First-principles data

With HSE06 hybrid DFT, we obtain for the (110) surface of PbO2 (C2/m) (8.8 Å film) a theoretical minimum vertical band gap of 1.437 eV.